MnGa<sub>2</sub>In<sub>6</sub> in P-62m by r2SCAN => computed band gap 0.00 eV
LiNa2BN2 in I4/mmm by rSCAN => computed smallest direct gap 1.887 eV